First-principles data

[r2SCAN] ferroelectric orthorhombic hafnia, Hf-site Ti paired with O-site F, in its lowest form at each charge (remark: not checked against measurements): minimum eigenvalue of the elastic dipole tensor P(q = +1), electron chemical potential at the VBM (positive for a defect that expands the host) = -10.2 eV, median eigenvalue of Pij for q = +1 and EF = Ev (positive = lattice expansion) = -4.6 eV, maximum principal elastic dipole, charge +1, EF − E_VBM = 0 (positive for expansion) = -1.1 eV
[HSE06] theta-Al2O3 (C2/m), F on O's site next to a vacancy of O, in the lowest form on its migration path (remark: not checked against measurements): minimum eigenvalue of the elastic dipole tensor P(q = +1), electron chemical potential at the VBM (positive for a defect that expands the host) = -4.4 eV, median eigenvalue of Pij for q = +1 and EF = Ev (positive = lattice expansion) = -0.8 eV, maximum principal elastic dipole, charge +1, EF − E_VBM = 0 (positive for expansion) = 2.4 eV
[HSE06] silicon, substitutional N impurity paired with a substitutional Ge impurity, in its lowest form at each charge: P_min (q = 0), lowest principal value of the elastic dipole tensor Pij (P > 0 for expansion) = -16.0 eV, median of the three elastic dipole tensor eigenvalues for the defect with charge 0 (positive when the crystal tends to expand) = -16.0 eV, largest principal value of the elastic dipole tensor in charge state 0 (positive for lattice expansion) = 0.2 eV
[HSE06] IGZO (P2/m), oxygen–gallium divacancy, with its cations ordered, in its lowest form at each charge (remark: the supercell may bias an open shell's anisotropy; not checked against measurements): P_min (q = 0), lowest principal value of the elastic dipole tensor Pij (P > 0 for expansion) = 2.0 eV, median of the three elastic dipole tensor eigenvalues for the defect with charge 0 (positive when the crystal tends to expand) = 6.5 eV, largest principal value of the elastic dipole tensor in charge state 0 (positive for lattice expansion) = 8.1 eV